First-principles data

Q: What does PBEsol give for the Pt-Rh compound Pt3Rh (space group Pm-3m)?
A: The average volume per atom is 14.6 Å^3/atom.

Q: What does mBEEF give for half-Heusler TiIrAs (at 2 GPa)?
A: The average volume per atom is 16.5 Å^3/atom.